Q: What does PBEsol ΔSCF on r2SCAN+rVV10 geometries give for a surface O atom (bonded to 3 Hf, and to Hf of the adsorbate; 1.3 Å below the adsorbate-free surface's top heavy atom) beside the adsorbed product of the step Hf(NMe2)3* → Hf(NMe2)2* + NMe2* (earlier: Hf(NMe2)4 dissociates at its bond to NMe2) on bare monoclinic HfO2(-111) (coverage 0.76 per nm²) (remark: its lab check passed, but had no case like this; the product may have lower forms)?
A: The BE(O 1s) relative to E_vac of the surface prior to adsorption (single-line experimental calibration) is 535.30 eV and the O 1s BE shift from the substrate signal is -0.35 eV.